Computed values

Q: What does rev-vdW-DF2 give for B2 adsorbed on Al-terminated Al3Ta(110)?
A: The net QTAIM charge on the adsorbate is -3.31 e, the adsorbate-induced work function change, one adsorbate per 1.4 nm² is 0.04 eV and the harmonic ν_max of the adsorbate is 899 cm^-1.

Q: What does r²SCAN+rVV10 give for adsorbed NO on bare Ti(0001) (non-dissociative adsorption, θ = 0.84 nm⁻²) (remark: the slab's magnetism is unchecked; the slab's magnetism is probably much exaggerated; at best metastable, as a reacted form is lower in r2SCAN+rVV10; some Bader basins are ill defined)?
A: The net atoms-in-molecules (Bader) charge on the adsorbate is -1.77 e.

Task: estimate the r²SCAN+rVV10 result for SiMe2(NMe2)2 adsorbed on amorphous Al2O3 with 7.2 OH per nm² (non-dissociative adsorption, θ = 0.90 nm⁻²) (remark: one small patch, and a learned potential made the glass; the surface is metastable, as it has a lower form).
Answer: net atoms-in-molecules (Bader) charge on the adsorbate 0.06 e and adsorption-induced vacuum level shift -1.09 eV

Q: What does rev-vdW-DF2 give for single-atom C adsorbate on the Rh(111) facet?
A: The net QTAIM charge on the adsorbate is -0.40 e, the adsorbate-induced work function change, one adsorbate per 1.01 nm² is 0.10 eV and the harmonic ν_max of the adsorbate is 548 cm^-1.

Task: estimate the rev-vdW-DF2 result for CCC adsorbed on CsCl-type RuSi(110) with Ru/Si termination.
Answer: net QTAIM charge on the adsorbate -1.88 e, adsorbate-induced work function change, one adsorbate per 0.97 nm² 0.05 eV and harmonic ν_max of the adsorbate 1463 cm^-1

Q: What does r²SCAN+rVV10 give for C2H4 on amorphous SiO2 with 4.1 Si-CH3 groups/nm² (non-dissociative adsorption, θ = 0.69 nm⁻²) (remark: one small patch, and a learned potential made the glass; at best metastable, as a reacted form is lower in r2SCAN+rVV10)?
A: The net atoms-in-molecules (Bader) charge on the adsorbate is 0.01 e and the adsorption-induced vacuum level shift is 0.02 eV.

Task: estimate the r²SCAN+rVV10 result for adsorbed AlCl3 on bare Au(111) (non-dissociative adsorption, θ = 0.86 nm⁻²) (remark: the real surface's reconstruction is left out).
Answer: net atoms-in-molecules (Bader) charge on the adsorbate 0.08 e and work function change upon adsorption 0.57 eV

Task: estimate the r²SCAN+rVV10 result for CH3 over Ru(0001) partly covered by a (2×2) O adlayer of one-quarter monolayer in hcp threefold hollows (non-dissociative adsorption, θ = 0.99 nm⁻²).
Answer: net atoms-in-molecules (Bader) charge on the adsorbate -0.24 e, work function change upon adsorption -0.35 eV and modulus of the adsorbate's Hirshfeld-projected spin magnetic moment 0.00 μB

Task: estimate the r²SCAN+rVV10 result for atomic H adsorbed on bare cubic TaN(100), distorted (θ = 0.65 nm⁻²) (remark: distant slab atoms move, so it may depend on the cell's size; the thin slab distorts; the surface is metastable, as it has a lower form).
Answer: net atoms-in-molecules (Bader) charge on the adsorbate -0.48 e, work function change upon adsorption 0.19 eV and modulus of the adsorbate's Hirshfeld-projected spin magnetic moment 0.00 μB

Q: What does rev-vdW-DF2 give for atomic P adsorbed on Al-terminated Al3Ti(110)?
A: The net QTAIM charge on the adsorbate is -1.64 e, the adsorbate-induced work function change, one adsorbate per 1.4 nm² is 0.15 eV and the harmonic ν_max of the adsorbate is 301 cm^-1.

Q: What does rev-vdW-DF2 give for CHCHCCHCH* on Si-terminated HfSi(210) (cell axes b < c < a)?
A: The net QTAIM charge on the adsorbate is -2.35 e, the adsorbate-induced work function change, one adsorbate per 1.07 nm² is -0.43 eV and the harmonic ν_max of the adsorbate is 3018 cm^-1.

Task: estimate the rev-vdW-DF2 result for CH3CO adsorbed on Ir(211).
Answer: net QTAIM charge on the adsorbate -0.25 e, adsorbate-induced work function change, one adsorbate per 1.09 nm² -0.43 eV and harmonic ν_max of the adsorbate 3038 cm^-1

Task: estimate the rev-vdW-DF2 result for Ni(CO)3 adsorbed on Ni/Si-terminated NiSi(111) precovered with 5.2 Si per nm² (1.16 nm² cell).
Answer: net QTAIM charge on the adsorbate -0.17 e, adsorption-induced work function change -0.06 eV and harmonic ν_max of the adsorbate 2054 cm^-1

Task: estimate the rev-vdW-DF2 result for SiClCH3 adsorbed on the Co/Si-terminated CoSi(100) surface.
Answer: net QTAIM charge on the adsorbate 0.08 e, adsorbate-induced work function change, one adsorbate per 1.17 nm² -0.17 eV and harmonic ν_max of the adsorbate 3031 cm^-1

Q: What does rev-vdW-DF2 give for H(ads) on Mo(321) predosed with H to 10.8 atoms per nm² (A = 1.67 nm²)?
A: The net QTAIM charge on the adsorbate is -0.43 e, the adsorption-induced work function change is 0.02 eV and the harmonic ν_max of the adsorbate is 1304 cm^-1.

Task: estimate the r²SCAN+rVV10 result for atomic Cl adsorbed on TiN(111), with a full layer of O in the places of the next N (θ = 1.08 nm⁻²) (remark: an idealized termination; a bond of the surface opens).
Answer: net atoms-in-molecules (Bader) charge on the adsorbate -0.54 e, work function change upon adsorption -0.05 eV and modulus of the adsorbate's Hirshfeld-projected spin magnetic moment 0.00 μB

Task: estimate the r²SCAN+rVV10 result for O2 adsorbed on chlorinated m-HfO2(-111) (2.3 nm⁻² terminal Cl, 6.9 nm⁻² bridging Cl) (non-dissociative adsorption, θ = 0.76 nm⁻²).
Answer: net atoms-in-molecules (Bader) charge on the adsorbate -0.01 e, adsorption-induced vacuum level shift -0.03 eV and modulus of the adsorbate's Hirshfeld-projected spin magnetic moment 1.99 μB

Q: What does r²SCAN+rVV10 give for SiH3(NMe2) adsorbed on bare rutile TiO2(110) (non-dissociative adsorption, θ = 0.87 nm⁻²) (remark: at best metastable, as a reacted form is lower in r2SCAN+rVV10)?
A: The net atoms-in-molecules (Bader) charge on the adsorbate is 0.13 e and the adsorption-induced vacuum level shift is -0.84 eV.

Q: What does rev-vdW-DF2 give for SiI3 adsorbed on the Co/Si-terminated CoSi2(110) surface (remark: some starts fell apart, so it may be short-lived)?
A: The net QTAIM charge on the adsorbate is -0.10 e, the adsorbate-induced work function change, one adsorbate per 1.21 nm² is -0.08 eV and the harmonic ν_max of the adsorbate is 387 cm^-1.

Task: estimate the r²SCAN+rVV10 result for Cl2/β-Si3N4(0001) with 6.0 OH and 6.0 NH per nm² (non-dissociative adsorption, θ = 0.67 nm⁻²) (remark: the surface is metastable, as it has a lower form).
Answer: net atoms-in-molecules (Bader) charge on the adsorbate -0.01 e and adsorption-induced vacuum level shift -0.05 eV

Q: What does r²SCAN+rVV10 give for Zr(NEt2)4 adsorbed on bare Cu(111) (coverage 0.67 per nm², intact)?
A: The net atoms-in-molecules (Bader) charge on the adsorbate is 0.03 e and the work function change upon adsorption is -1.00 eV.

Q: What does r²SCAN+rVV10 give for OH adsorbed on Si(100)-(2×1), with one OH and one H on each dimer, and every OH on the same side of the row (non-dissociative adsorption, θ = 0.85 nm⁻²) (remark: at best metastable, as a reacted form is lower in r2SCAN+rVV10; a bond of the surface opens; some Bader basins are ill defined)?
A: The net atoms-in-molecules (Bader) charge on the adsorbate is -0.84 e.

Task: estimate the r²SCAN+rVV10 result for PH3 adsorbed on the clean β-Mo2N(001) surface (non-dissociative adsorption, θ = 0.69 nm⁻²) (remark: the surface is metastable, as it has a lower form; at best metastable, as a reacted form is lower in r2SCAN+rVV10).
Answer: net atoms-in-molecules (Bader) charge on the adsorbate -0.01 e and work function change upon adsorption -0.29 eV

Task: estimate the r²SCAN+rVV10 result for adsorbed N2H4 on clean NiAl(110) (non-dissociative adsorption, θ = 1.08 nm⁻²).
Answer: net atoms-in-molecules (Bader) charge on the adsorbate -0.07 e and work function change upon adsorption -0.54 eV

Task: estimate the rev-vdW-DF2 result for HCO adsorbed on the Al/Ir-terminated IrAl(110) surface.
Answer: net QTAIM charge on the adsorbate -0.60 e, adsorbate-induced work function change, one adsorbate per 1.02 nm² -0.13 eV and harmonic ν_max of the adsorbate 2893 cm^-1

Task: estimate the rev-vdW-DF2 result for Ir(CH2CHCH2)2 adsorbate on IrSi(011) with Si termination, indexed with axes b < a < c.
Answer: net QTAIM charge on the adsorbate -0.95 e, adsorbate-induced work function change, one adsorbate per 1.57 nm² -0.54 eV and harmonic ν_max of the adsorbate 3123 cm^-1

Task: estimate the r²SCAN+rVV10 result for H2S on H-covered Co(0001) (θ_H = 1 ML, fcc hollows) (non-dissociative adsorption, θ = 1.19 nm⁻²).
Answer: net atoms-in-molecules (Bader) charge on the adsorbate 0.00 e, work function change upon adsorption -0.22 eV and modulus of the adsorbate's Hirshfeld-projected spin magnetic moment 0.00 μB

Task: estimate the r²SCAN+rVV10 result for H2O2 adsorbed on the hydrogen-terminated Si0.5Ge0.5(100) surface with a (2×1) dimer reconstruction and a single H on each dimer atom (non-dissociative adsorption, θ = 0.82 nm⁻²) (remark: one random arrangement of the alloy; at best metastable, as a reacted form is lower in r2SCAN+rVV10).
Answer: net atoms-in-molecules (Bader) charge on the adsorbate -0.05 e and adsorption-induced vacuum level shift 0.09 eV

Task: estimate the rev-vdW-DF2 result for CH2NHC on Ni-terminated δ-Ni2Si(100), axes b < a < c.
Answer: net QTAIM charge on the adsorbate -1.28 e, adsorbate-induced work function change, one adsorbate per 1.05 nm² -0.67 eV and harmonic ν_max of the adsorbate 3355 cm^-1

Q: What does rev-vdW-DF2 give for Al(N(CH3)2)Cl adsorbed on Al-terminated θ-CuAl2(001)?
A: The net QTAIM charge on the adsorbate is -0.01 e, the adsorbate-induced work function change, one adsorbate per 1.46 nm² is 0.25 eV and the harmonic ν_max of the adsorbate is 2994 cm^-1.

Task: estimate the rev-vdW-DF2 result for Ni(CH2CHCH) adsorbed on the Ni(111) surface.
Answer: net QTAIM charge on the adsorbate -0.38 e, adsorbate-induced work function change, one adsorbate per 0.85 nm² -0.96 eV and harmonic ν_max of the adsorbate 3015 cm^-1

Q: What does r²SCAN+rVV10 give for adsorbed SiH2Cl2 on clean InP(110) (non-dissociative adsorption, θ = 0.68 nm⁻²) (remark: at best metastable, as a reacted form is lower in r2SCAN+rVV10)?
A: The net atoms-in-molecules (Bader) charge on the adsorbate is -0.15 e and the adsorption-induced vacuum level shift is 0.11 eV.